{"formula": "K4SnP2", "sg": "R-3m", "xc": "PET-OMat-S (machine-learned potential)", "ΔHf [eV/atom]": -0.17}
{"formula": "In7AlN3Sb5", "sg": "P3m1", "xc": "DFT (PBE)", "remark": "doubtful: it includes the strain energy of another functional's geometry", "ΔHf [eV/atom]": 0.19}
{"formula": "HfAu2", "sg": "I4/mmm", "xc": "LAK", "remark": "doubtful: it includes the strain energy of another functional's geometry", "ΔHf [eV/atom]": -0.43}
{"formula": "Na2Mn2PAs", "sg": "P4mm", "xc": "MACE-MPA-0 (machine-learned potential)", "remark": "doubtful: it relaxed to a cell whose proportions differ from the given one's by over 8%", "ΔHf [eV/atom]": -0.40}